Simulation summary

crystal, functional, remark, valence offset (film less substrate) [eV], conduction offset (film less substrate) [eV], experimental value
ZnF₂(101)/BaSiO₃(001) junction, r²SCAN+rVV10 with HSE06 band edges, -, -0.896, -1.20, -
GaAs(110)/ferroelectric orthorhombic HfO₂(110) junction, r²SCAN+rVV10 with HSE06 band edges, -, 3.74, -0.994, "the interface of GaAs with HfO2: valence band offset = 2.59 eV (GaAs's edge is the higher, film, HR-XPS core-level); the interface of HfO2 with GaAs: conduction band offset = 1.9 eV (in size)"
Fm-3m Li3Sb(110) on Pm-3m Ca3PN(110), r²SCAN+rVV10 with HSE06 band edges, -, 0.0320, -0.558, -
Fm-3m RbF(100) on P-43m Cu3NbSe4(100), r²SCAN+rVV10 with HSE06 band edges, -, -2.94, 2.65, -
LiF(100)/SrN₂O₆(100) junction, r²SCAN+rVV10 with HSE06 band edges, -, -0.699, 5.37, -
"MgO(100)/cubic HfO₂(110) junction, lattice match 2", r²SCAN+rVV10 with HSE06 band edges, -, -0.436, 0.825, -
"HgF₂(110)/SnF₄(001) junction, lattice match 2", r²SCAN+rVV10 with HSE06 band edges, -, 4.13, 1.08, -
BiTaO₄(010)/CaSnF₆(011̄2) junction, r²SCAN+rVV10 with HSE06 band edges, -, 5.55, 1.79, -
Na₂S(110)/CdCN₂(112̄0) junction, r²SCAN+rVV10 with HSE06 band edges, -, -0.661, -0.673, -
"R-3m CdCl2(0001) on P-3m1 Ge2Sb2Te5(0001), fit 2", r²SCAN+rVV10 with HSE06 band edges, -, -4.15, 0.379, -
Fm-3m MgO(100) on Pbam PbZrO3(001), r²SCAN+rVV10 with HSE06 band edges, -, -0.520, 2.64, -
BaNiF₆(101̄0)/In₂O₃(100) junction, r²SCAN+rVV10 with HSE06 band edges, -, -2.54, -1.16, -
MgO(100)/Y₂O₃(110) junction, r²SCAN+rVV10 with HSE06 band edges, -, 0.0689, 1.08, -
"NaBr(100)/AlGaAs₂(001) [zincblende (100)] junction, lattice match 2", r²SCAN+rVV10 with HSE06 band edges, -, -2.37, 1.21, -
CeO₂(111)/trigonal Pr₂O₃(0001) junction, r²SCAN+rVV10 with HSE06 band edges, 4f levels left out, 0.258, -1.46, -
InSb(110)/GeSe(100) junction, r²SCAN+rVV10 with HSE06 band edges, -, 0.174, -1.07, -
Fm-3m SrSe(100) on P-3m1 Ag2BaS2(0001), r²SCAN+rVV10 with HSE06 band edges, -, -0.0738, 0.879, -
"SrF₂(111)/BaZrO₃(100) junction, lattice match 3", r²SCAN+rVV10 with HSE06 band edges, -, -3.21, 1.18, -
HfO₂(010) (Pbca)/4H SiC(112̄0) junction, r²SCAN+rVV10 with HSE06 band edges, -, -2.90, -0.0363, -
Fm-3m PbTe(111) on Pnma SnSe(100), r²SCAN+rVV10 with HSE06 band edges, -, 0.561, -0.0366, -
"MgBr₂(0001)/rhombohedral MoS₂(0001) junction, lattice match 2", r²SCAN+rVV10 with HSE06 band edges, -, -2.20, 1.85, -
PbZrO₃(001)/PbS(100) junction, r²SCAN+rVV10 with HSE06 band edges, -, -1.75, 1.34, -
"NdSF(001)/Si(111) junction, lattice match 4", r²SCAN+rVV10 with HSE06 band edges, 4f levels left out, -1.92, -0.978, -
Fm-3m BaF2(110) on I-42d AgAlSe2(101), r²SCAN+rVV10 with HSE06 band edges, -, -3.73, 2.80, -